Within transition-state theory on r2SCAN+rVV10, the reaction O-[C4H12NSi]* + Ru(EtCp)(dmpd) → O-Ru(EtCp)* + [C4H12NSi]dmpd (Ru(EtCp)(dmpd) = (2,4-dimethylpentadienyl)(ethylcyclopentadienyl)ruthenium) at a full inhibitor layer of bis(dimethylamino)dimethylsilane (bound by SiMe2(NMe2)2 + H* → SiC4H12N* + C2H7N; 2.1 per nm²), less one molecule per cell, on amorphous SiO2 with 4.1 OH per nm² (1.45 nm² cell, gas at 10 Pa) (remark: not checked against measurements; from a constrained structure, not a true saddle; one patch of a glass that a learned potential made; the reference layer relaxed to a lower form; the slab has a lower form; with estimated vibrations) is found to have a log10 of the pre-exponential factor for the reaction from the adsorbed state in s⁻¹ at 250 °C of 13.4 and a log10(k/s⁻¹) from the adsorbed state at 250 °C of -21.6.